Simulation summary

Calculations on Ruddlesden-Popper Ba2ZrO4 (+1.5% shear strain between [001] and [100]) with vdW-DF2 yield a computed band gap of 3.19 eV.

With evGW0@r2SCAN, we obtain for Cd4SSe3 (Pmm2) a computed band gap of 1.64 eV.

Calculations on ErLi2Au3 (P4/mmm) (on the lattice of LaLi2Au3) with hybrid DFT (HSE06) yield a computed band gap of 0.00 eV.

With GAM, we obtain for Cu4ZnHgGe2S2Se6 (Cm) (-1.5% biaxial strain in the (001) plane) a computed band gap of 0.00 eV.